Simulation summary

- clean W(110) vs. methylated amorphous SiO<sub>2</sub> as a proxy for SiOCH, with Si-CH<sub>3</sub> and OH densities of 2.8 and 1.4 nm⁻², initial uptake of tetrakis(dimethylamido)hafnium after the inhibitor (dimethylamino)trimethylsilane (100 Pa; a layer with a one-molecule gap in each cell wherever it stays, which leaves SiOCH with none), precursor at 10 Pa: transition-state theory on rev-vdW-DF2//r2SCAN+rVV10 (no better than guessing on published processes) (remark: this method missed its lab check on sticking probabilities; first steps on ideal surfaces, not a film's selectivity; one patch of a glass that a learned potential made; the slab may have a lower form; this approach missed its lab check on selectivity; uptake on SiOCH may be too high; uptake on W(110) may be too high) log10 of the uptake selectivity for W(110) over SiOCH (ratio of rates) at 150 °C 0.0, log10 of the uptake selectivity for W(110) over SiOCH (ratio of rates) at 250 °C 0.0, log10 of the uptake selectivity for W(110) over SiOCH (ratio of rates) at 350 °C 0.0